Calculations on Fe₄Tc (Fmmm, No. 69) with r2SCAN meta-GGA yield a shear modulus of 75 GPa and a Young's modulus of 199 GPa.
With r2SCAN meta-GGA, we obtain for Al₂Ge₂Mg (P3̄m1, No. 164) a shear modulus of 38 GPa and a Young's modulus of 96 GPa.
With r²SCAN+rVV10, we obtain for C2H2N6 (P21/c) a bulk modulus of 27 GPa.
Calculations on NiO₂Rb₂ (001) (I4/mmm, No. 139) with r²SCAN+U yield a surface energy of 0.22 J/m2.